* tetragonal NiMg2Sc2 (I4/mmm): DFT (r2SCAN) second-order elastic constant C11 127 GPa, second-order elastic constant C12 26.1 GPa, second-order elastic constant C13 47.2 GPa, second-order elastic constant C33 63.7 GPa, second-order elastic constant C44 50.1 GPa, second-order elastic constant C66 20.1 GPa